With HSE, we obtain for scandium monogermanide (ScGe) in P2₁/m, monoclinic an average DOS within approximately ±0.4 eV of the Fermi level of 0.387 states/eV per atom, a Hill shear modulus of 65.40 GPa, an E_VRH of 160.7 GPa, an isotropic Poisson ratio (VRH) of 0.228, a vL (polycrystal) of 6.014 km/s and an aggregate shear-wave velocity VS of 3.569 km/s. With MS1, we obtain for Ba1 Bi1 O6 Pt1 in P312, trigonal an average DOS within approximately ±0.4 eV of the Fermi level of 0.620 states/eV per atom. Calculations on Ba4 In2 O1 in I4₁/amd, tetragonal with vdW-DF3-opt2 yield an average DOS within approximately ±0.4 eV of the Fermi level of 0.407 states/eV per atom. With rev-vdW-DF2, we obtain for zirconium at the platinum position in sudovikovite (platinum diselenide) (substitution level 1/9) an average DOS within approximately ±0.4 eV of the Fermi level of 0.260 states/eV per atom.